Computed values

According to r²SCAN+rVV10, a surface Hf atom (bonded to 6 O, and to N of the adsorbate; 0.9 Å below the adsorbate-free surface's top heavy atom) beside reacted SiH2(NHtBu)2 (split into C4H12NSi (on Hf and O) and C4H10N (on Hf)) on bare (-111) surface of monoclinic HfO2 (coverage 0.76 per nm²) (remark: other products may be lower) has a shortest Hf–O bond length of 2.03 Å, a max. Hf-O bond distance of 2.27 Å and a hafnium–nitrogen bond distance to the adsorbate of 2.48 Å.